Calculated properties

Formula & Symmetry & System & Functional & Remark & Result & observed \\
\hline
1T-SnSe2 & P-3m1 & Sb substituting for Sn, 1 in 9 & SevenNet-l3i5+D3(BJ) (machine-learned potential) & - & energy of substitution 0.6 eV & - \\
(100)-oriented Bi1 Sb1 Se3 surface & Pnma & 5.8 Å film & PBEsol+D3(BJ) & doubtful: it includes the strain energy of another functional's geometry & E_surf 0.4 J/m² & - \\
(11-20)-oriented hcp Re surface & - & 5.5 Å film & MACE-MPA-0 (machine-learned potential) & - & E_surf 3.2 J/m² & - \\
AgSbBr4 & P2/m & - & PBE+D3(BJ) & - & E_f -0.7 eV atom⁻¹ & - \\
S1 Se1 Ti1 & P-3m1 & nanosheet, 3 layers & DFT-LDA & doubtful: the gap is so narrow that the bands may be crossed or inverted & calculated band gap 0.1 eV & - \\
(10-10)-oriented Ag1 Br2 K1 surface & P-3m1 & 11.0 Å film & PW91 & - & E_surf 0.1 J/m² & - \\
Ca4 Hf3 O12 Sn1 & P-1 & - & DFT-LDA & - & electron band mass 0.53 mₑ & - \\
Mg2Zn5O7 & R3m & Ga substituting for Zn (site 5 of 5), 1 in 15 & GGA-PBE & - & length of lattice vector a 3.280 angstrom; lattice parameter c 55.92 angstrom; mean dopant-site bond length (CN = 4) 1.920 angstrom; atomic volume change ΔΩ/Ω0 0.627 % & - \\
Si3Ge2Sn & Imm2 & - & r²SCAN & - & calculated band gap 0.5 eV & - \\
InAl2P3 & P3m1 & (11-20) surface, 7.9 Å film & PBE+D3 & - & calculated lowest direct band-gap energy E_dir 1.594 eV & - \\
C1 N1 Nb1 Ti1 & I-4m2 & boron-on-nitrogen substitution (next to 4 Nb and 2 Ti), 25% B & MS2 & - & density of states within about 0.4 eV of the Fermi energy 0.315 states/eV per atom & - \\
Bi2 Mn1 Se2 Te2 & R-3m & - & PBE+D3(BJ) & - & hole eff. mass (directional harmonic avg.) 0.220 mₑ; highest spin magnetic moment among all atomic sites 4.150 Bohr magnetons & - \\
(11-20)-oriented C2 Ge1 Si3 surface & P3m1 & 4.9 Å film & GGA-PBEsol & - & mean nearest-neighbour distance 1.899 angstrom; film thickness (nucleus to nucleus) 4.488 angstrom; minimum nearest-neighbour distance 1.377 angstrom & - \\
C1 Ca1 F1 K1 O3 & P-6m2 & neutral missing calcium atom, 28-atom cell, from the pure elements & GGA-PBE & - & E_f 9.6 eV & - \\
(010)-oriented Hf1 O4 Zr1 surface & Pmmn & 5.4 Å film & revPBE & - & calculated lowest direct band-gap energy E_dir 2.521 eV & - \\
C2 Cd1 Co1 O6 & R-3 & - & GGA-PBE & - & cell volume per atom 11 Å3/atom & - \\
PbSbO2Br & I4mm & (100) surface, 5.9 Å film & HSE & - & ionization potential 5.9 eV & - \\
Al2 In1 N6 Sc1 Y2 & C2/m & - & r²SCAN & - & mean bond length at the Sc site for 6-fold coordination 2.242 angstrom; mean bond length at the Al site for 6-fold coordination 2.178 angstrom & - \\
Bi1 O4 P1 S4 Ta2 & Cm & nanosheet, 2 layers & PBE+D3(BJ) & - & hole eff. mass (directional harmonic avg.) 3.137 mₑ & - \\
Ba1 O6 Sr1 Ti2 & Amm2 & nitrogen-on-oxygen substitution (site 4 of 4), 8.33% N & HSEsol & doubtful & calculated largest Eg near the Fermi energy 1.632 eV & Ba0.5Sr0.5TiO3 (alloy, Pm-3m): optical gap 3.2 eV (film, spin-coated at 8000 rpm on Si, annealed at 850 C, Tauc plot from reflectance) \\
Pt2 Sn3 & P6_3/mmc & bismuth-on-tin substitution (6-fold site), 5.56% Bi & GGA-PBE & - & density of states within about 0.4 eV of the Fermi energy 0.359 states/eV per atom & - \\
siderite (FeCO3) & R-3c & - & GGA-PBEsol & - & E_f -1.2 eV atom⁻¹ & formation enthalpy -740.6 kJ/mol, or -1.535 eV/atom (298 K) \\
(100)-oriented alpha-cristobalite SiO2 surface & - & 5.0 Å film & GGA-PBEsol & - & mean nearest-neighbour distance 1.641 angstrom; film thickness (nucleus to nucleus) 2.164 angstrom; minimum nearest-neighbour distance 1.628 angstrom & - \\
Pt1 Si1 Zr1 & Pnma & neutral missing zirconium atom, 24-atom cell & r²SCAN & - & average outward displacement of the defect's nearest neighbors -0.031 angstrom; largest displacement magnitude among host-lattice atoms 0.125 angstrom & - \\
Cd4 Hg1 Mg2 Te8 Zn1 & Imm2 & - & PET-OMat-S (machine-learned potential) & - & E_f -0.5 eV atom⁻¹ & - \\
Ag3Cl2F & I4/mmm & - & GGA-PBE & - & cell volume per atom 20 Å3/atom & - \\
Ir1 Ru1 & R-3m & neutral missing iridium atom, 32-atom cell & GGA-PBE & - & density of states within about 0.4 eV of the Fermi energy 1.039 states/eV per atom & - \\
(10-10)-oriented In1 N3 Sc2 surface & P-3m1 & 5.6 Å film & GGA-PBE & - & work function 2.9 eV & - \\
(100)-oriented Ag1 Cu2 Ni1 surface & I-4m2 & 3.7 Å film & GGA-PBEsol & - & density of states within about 0.2 eV of the Fermi energy 0.655 states/eV per atom & - \\
(010)-oriented In1 Pt1 Sn1 surface & Pmmn & 9.1 Å film & GGA-PBEsol & - & calculated band gap 0.0 eV & - \\
(010)-oriented Cd1 Se1 Sn2 Te2 surface & P2_1/m & 4.4 Å film & GGA-PBE & - & mean nearest-neighbour distance 2.823 angstrom; film thickness (nucleus to nucleus) 2.718 angstrom; minimum nearest-neighbour distance 2.714 angstrom & - \\
Ba3Ca & P63/mmc & - & r²SCAN & - & density of states within about 0.4 eV of the Fermi energy 1.661 states/eV per atom & - \\